crystal  system  theory  remark  result
freestanding HfO$_2$ membrane with (110) faces and 6 cation layers, derived from the tetragonal P42/nmc polymorph  Miller indices based on a 3.6 × 3.6 × 5.2 Å unit cell, in-plane lattice constants relaxed with symmetry imposed, areas taken before relaxation, unpassivated  one-shot HSE06 on r2SCAN+rVV10 orbitals and geometries  not checked against measurements; keeps its phase only while its symmetry is held  surface energy (mean of both faces) 1.78 J/m²; energy relative to the bulk monoclinic (P21/c) phase 636.7 meV per cation
a free-standing (101) film of 8 cation layers cut from polar orthorhombic (Pca21) ZrO2  polar axis c, at +3% biaxial strain, with 1 × (OH⁻ added on the positive face and H⁺ added on the negative face) per 39 Å² cell  one-shot HSE06 on r2SCAN+rVV10 orbitals and geometries  not checked against measurements  surface energy (mean of both faces, relative to the equally strained crystal and free H2O at 0 K) 1.09 J/m²; energy relative to the bulk monoclinic (P21/c) phase without strain and free H2O at 0 K 462.1 meV per cation; energy of the equally strained crystal that it was cut from relative to the bulk monoclinic (P21/c) phase without strain 126.4 meV per cation; energy change from the bare film (per pair of charges put on the faces, taking up H2O, negative if favorable) -2.031 eV
a free-standing (101) film of 5 cation layers cut from tetragonal (P42/nmc) Hf0.5Zr0.5O2  indexed on a 3.6 × 3.6 × 5.2 Å cell, Hf and Zr in alternate planes, bare  one-shot HSE06 on r2SCAN+rVV10 orbitals and geometries  not checked against measurements  surface energy (mean of both faces) 1.18 J/m²; energy relative to the bulk monoclinic (P21/c) phase 457.9 meV per cation; energy of the crystal that it was cut from relative to the bulk monoclinic (P21/c) phase 125.9 meV per cation